KPd2Pb2 (C2/m); r²SCAN, from the optical spectrum; plasma frequency ω_p of the free electrons: 3.92 eV